Task: estimate the rev-vdW-DF2 result for the band of the Si-O stretch of OH bonded to Hf and Si (one mode per cell) at the reacting site after the step O-H* + O-Hf(OMe)3* → (O)2Hf(OMe)2* + MeOH (earlier: Hf(OMe)4 monomer binds at O-H and loses OMe as MeOH) on a-SiO2 (4.1 OH/nm²) (computational cell 1.5 nm² in area) (remark: not checked against measurements; one small patch, and a learned potential made the glass; the product may have lower forms).
Answer: infrared intensity (per cell, field normal to the surface) 35 km/mol